| formula | space group | functional | result |
|---|---|---|---|
| Cd2GeSiAs4 | I-4 | r²SCAN+rVV10 shifted to the HSE06 gap | theoretical excess of the optical onset over the energy gap 0.24 eV; direct-transition absorption onset at α = 10 × 10⁴ cm⁻¹ 2.13 eV; direct contribution to the absorption coefficient at 589 nm 9.2 per μm; maximum theoretical PV efficiency for a 0.5-micrometer-thick absorber (direct absorption only) 26.5 % |
| Pr3Pt2 | R-3 | r2SCAN | mean atomic volume 27.2 Å^3/atom |
| C10H10F4N3NbO | Cc, No. 9 | r²SCAN+rVV10 | O quadrupolar coupling constant CQ (absolute value) 0.538 MHz; highest O NQR frequency 0.150 MHz |
| HfFe2Ge | Fm-3m, No. 225 | r2SCAN | average electron effective mass 1.80 m0 |
| ZnNiSrBa | R3m, No. 160 | r²SCAN+rVV10 | mean Bader charge on barium atoms 0.83 e; mean Bader charge on strontium atoms 0.84 e; mean Bader charge on nickel atoms -1.06 e; mean Bader charge on zinc atoms -0.61 e |
| CsBC3BrF9 | P2_13, No. 198 | r2SCAN | minimum carbon–fluorine bond distance d_min 1.36 Å; minimum boron–carbon bond distance d_min 1.63 Å; minimum boron–bromine bond distance d_min 2.05 Å; minimum cesium–fluorine bond distance d_min 3.21 Å |
| Li4SrCu3F12 | Im-3 | r²SCAN+U | E_form -2.77 eV/atom |
| anti-Ruddlesden-Popper Ca4Sb2O | - | r²SCAN+rVV10 | O quadrupolar coupling constant CQ (absolute value) 1.99 MHz; highest O NQR frequency 0.598 MHz |